Computed values

Task: estimate the optB86b-vdW result for the (11-20) surface plane of AuGaS2 (space group R-3m) (7.2 Å slab).
Answer: valence band maximum below the vacuum level 6.18 eV

In the lab, V (bcc, Im-3m) shows a mean surface energy of 2.5 J/m².
Q: What does r2SCAN give for the (111) surface plane of body-centered cubic vanadium metal (12.0 Å slab)?
A: The surface energy is 2.98 J m-2.

Q: What does PBEsol give for the (100) surface plane of SrCo2Ga5 (space group Immm) (4.0 Å slab)?
A: The average DOS within approximately ±0.2 eV of the Fermi level is 0.527 states/eV per atom.

Task: estimate the PBEsol result for MnFe4Al3 (space group P4/mmm).
Answer: lowest zone-center optical phonon frequency (negative if imaginary) 132.9 cm^-1

Task: estimate the PBEsol result for a substitutional palladium impurity at the aluminum site in B2 IrAl (space group Pm-3m) (on 1 of 16 sublattice sites).
Answer: average DOS within approximately ±0.4 eV of the Fermi level 0.233 states/eV per atom

Q: What does r2SCAN give for the (100) surface plane of YScSn (space group P4/nmm) (10.9 Å slab)?
A: The average DOS within approximately ±0.2 eV of the Fermi level is 1.003 states/eV per atom.

Task: estimate the r2SCAN result for the (101) surface plane of Ti3Bi (space group I4/mcm) (11.8 Å slab).
Answer: average DOS within approximately ±0.2 eV of the Fermi level 0.979 states/eV per atom

Q: What does PBEsol give for the (110) surface plane of SrCa2Zn3 (space group P4/mmm) (7.8 Å slab)?
A: The electron work function is 3.04 eV.

Task: estimate the HSE06 result for the (001) surface plane of RbNaMgO2 (space group C2/c) (6.9 Å slab).
Answer: valence band maximum below the vacuum level 4.35 eV

Q: What does DSH give for a substitutional barium impurity at the rubidium site in Rb2VF4 (space group I4/mmm) (on 1 of 8 sublattice sites)?
A: The computed largest gap near EF is 5.090 eV and the computed HOMO-LUMO gap is 0.000 eV.

Q: What does PET-OMat-S (machine-learned potential) give for Mn4ZrTiSe8 (space group P-1)?
A: The incompressibility is 40 GPa.

Q: What does HSE12 give for AgPb2ClBr4 (space group C2/m)?
A: The computed energy band gap is 3.35 eV.

Task: estimate the r2SCAN+SOC result for the (101) surface plane of NbRu3Ge2 (space group P4/mmm) (11.4 Å slab).
Answer: average DOS within approximately ±0.2 eV of the Fermi level 0.516 states/eV per atom

Q: What does r2SCAN give for the (010) surface plane of MnOF2 (space group P21/c) (7.4 Å slab)?
A: The valence band maximum below the vacuum level is 6.33 eV.

Q: What does PET-OMAD-S (machine-learned potential) give for ZrNbSi (space group Pnma)?
A: The incompressibility is 142 GPa.

Task: estimate the r2SCAN result for the (100) surface plane of RhCo (space group I41/amd) (3.6 Å slab).
Answer: average DOS within approximately ±0.2 eV of the Fermi level 0.883 states/eV per atom, DOS spin polarization near EF -52.24 % and highest spin magnetic moment among all atomic sites 2.210 μB